formula & space group & method & formation energy [eV/atom] \\
\hline
K$_3$BiTe$_3$ & No. 198 & r2SCAN+rVV10 & -0.9 \\
NiAu$_3$ & No. 129 & r²SCAN & 0.0 \\
Al$_2$RuO$_6$ & No. 150 & r²SCAN & -2.2 \\
Mn$_2$Pd & No. 65 & r²SCAN & -0.4 \\
YSi$_5$ & No. 164 & r²SCAN & -0.2 \\
CaBiFeO4 & Pmc21 & r2SCAN+U & -2.0 \\
MgTi$_3$Se$_6$ & No. 162 & r2SCAN+rVV10 & -1.4 \\
LaSbTe$_3$ & No. 129 & r2SCAN+rVV10 & -0.9 \\